{"formula": "a-InGaZnO4", "case": "O atom (bonded to 3 In and 1 Zn; 2.86 Å from the defect) at an O vacancy holding one H (charge +1; as H on metal; the missing O was bonded to 1 In, 1 Ga and 2 Zn; nearest metals Ga at 1.9 Å, In at 2.3 Å, Zn at 2.6 Å, Zn at 3.1 Å and In at 3.6 Å)", "xc": "r2SCAN", "remark": "such values missed their lab check; a learned potential made the glass; includes a lasting rearrangement of the glass; the sign means little, as η is near 1", "¹⁷O quadrupolar coupling constant C_Q [MHz]": 1.55, "asymmetry parameter η of the electric field gradient tensor": 0.95}